Calculated properties

r2SCAN+rVV10 predicts that BaSb₃Sr (Pnna) has an electronic density of states at the Fermi level N(E_F) of 0.30 per eV per atom.

r²SCAN gives BCu₅Pt₆ (Immm) an electronic density of states at the Fermi level N(E_F) of 0.46 per eV per atom.

r²SCAN gives Al₃Rh₂RuSc₃ (P-62m) an electronic density of states at the Fermi level N(E_F) of 0.74 per eV per atom.

r²SCAN gives AuMn₂N (P6₃/mmc) an electronic density of states at the Fermi level N(E_F) of 0.37 per eV per atom.

r²SCAN gives YSc2As (Cmcm) an electronic density of states at the Fermi level N(E_F) of 0.76 per eV per atom.

r²SCAN gives Ir₂Si₂Sn (I4/mmm) an electronic density of states at the Fermi level N(E_F) of 0.34 per eV per atom.

r²SCAN gives PdSe₃U (Pnma) an electronic density of states at the Fermi level N(E_F) of 0.072 per eV per atom.

r²SCAN gives CaLaMg2 (P4/mmm) an electronic density of states at the Fermi level N(E_F) of 0.92 per eV per atom.

r²SCAN predicts that InNi₂Sc₈ (C2/m) has an electronic density of states at the Fermi level N(E_F) of 0.74 per eV per atom.

r²SCAN predicts that CoCuGaSc (F-43m) has an electronic density of states at the Fermi level N(E_F) of 0.42 per eV per atom.

r²SCAN gives Ba2AmOsO6 (Fm-3m) an electronic density of states at the Fermi level N(E_F) of 0.081 per eV per atom.

r²SCAN predicts that Sr3Pd2Ga9 (Immm) has an electronic density of states at the Fermi level N(E_F) of 0.35 per eV per atom.

r²SCAN predicts that CrCuFeTe₄ (P4₁22) has an electronic density of states at the Fermi level N(E_F) of 0.43 per eV per atom.

r²SCAN predicts that Hf₃Sc (P6₃/mmc) has an electronic density of states at the Fermi level N(E_F) of 0.62 per eV per atom.

r²SCAN gives MgZr2Rh4Zn (R-3m) an electronic density of states at the Fermi level N(E_F) of 0.21 per eV per atom.

r²SCAN predicts that FeNbPd₆ (P4/mmm) has an electronic density of states at the Fermi level N(E_F) of 0.32 per eV per atom.